DFT results

Compound & Symmetry & Case & Theory & Remark & net magnetic moment of the simulation cell (spin only) [μB] & Largest atomic spin magnetic moment [μB] \\
\hline
rock-salt BaS & Fm-3m & La substituting for Ba, 25% La & PBEsol & doubtful & 0.201 & 0.057 \\
Al$_3$YO$_6$ & R3, #146 & Ge$_{\mathrm{Al}}$ (site 1 of 3), x_Ge = 16.7% & mBJ & - & 1 & 0.455 \\
K$_4$ZnP$_2$ & R-3m & neutral phosphorus-site vacancy, (0001)-oriented, in-plane biaxial strain of +1%, supercell size 28 atoms & PBEsol & doubtful: the moment doesn't fit the electron count, so bands are partly filled on this k-mesh & 0.750 & 0.020 \\
hexagonal Li$_3$P & P6$_3$/mmc, #194 & Ge$_{\mathrm{P}}$, +2% equibiaxial strain parallel to (0001), Ge doping level 12.5% & r2SCAN+D3(BJ)-ATM & doubtful & 0.111 & 0.024 \\
ordered Sn$_{0.25}$Si$_{0.75}$C & P-43m, #215 & P$_{\mathrm{Sn}}$, substitution level 1/4 & revPBE & doubtful & 0.390 & 0.008 \\
Si$_2$GeN$_4$ & P2$_1$/m, #11 & V$_{\mathrm{N}}$ (q = 0) (site 2 of 4), simulation box of 28 atoms & PBEsol & doubtful & 0.381 & 0.081 \\
chalcopyrite CaGeN$_2$ & - & B$_{\mathrm{Ge}}$, substitution level 1/8 & PBE & - & 0.924 & 0.145 \\
cubic perovskite ZrBaO$_3$ & - & Bi$_{\mathrm{Zr}}$, substitution level 1/8 & vdW-DF2 & doubtful & 0.407 & 0.071 \\